AlCa2O6Ru (space group #12); r²SCAN; net magnetization: 0.00 μB/atom
BaCa3Pt (space group #221); r²SCAN; net magnetization: 0.10 μB/atom